Computed values

Formula  Space group  System  Theory  Largest lasting moment of a d shell in the paramagnet [μB]  Largest instantaneous moment of a d shell [μB]
CuCr5Se8  F-43m  +1.2% biaxial strain in the (001) plane  PBEsol+DMFT  3.917  4.068